Computed values

According to r²SCAN with half a core hole, an O atom (of a hydroxyl; neighbours Zn at 1.97 Å (which has 4 O), Zn at 2.05 Å (4 O), In at 2.23 Å (6 O); H at 0.988 Å; 0.99 Å from the defect) at interstitial H (charge +1; as a hydroxyl; nearest metals In at 2.3 Å, Zn at 2.4 Å, Zn at 2.4 Å, Ga at 2.7 Å and In at 2.8 Å) in a-InGaZnO4 (cooling rate 3 K/ps) (remark: such values missed their lab check; a learned potential made the glass; includes a lasting rearrangement of the glass) has a shift of the onset of the O K-edge absorption (relative to the same atom without the defect) of 2.33 eV and a shift of the centroid of the O K-edge absorption (relative to the same atom without the defect) of 1.40 eV.